Computed values

At the DFT (PBE) level, the (111) L12 lanthanum tristannide surface in Pm3̄m, #221 (film thickness 11.1 Å) shows a work function of 3.62 eV. According to DFT (PBEsol), the (112̄0) rhombohedral Al₂AsSb surface in R3m, #160 (film thickness 6.3 Å) (remark: doubtful) has a work function of 5.08 eV. At the PBE+D4 level, the (010) orthorhombic SrGa₂In₂ surface in Imm2, #44 (film thickness 7.3 Å) shows a work function of 3.88 eV. According to optB88-vdW, a thin (101̄0)-oriented layer of platinum ditelluride (roughly 14 angstroms thick) has a work function of 5.04 eV.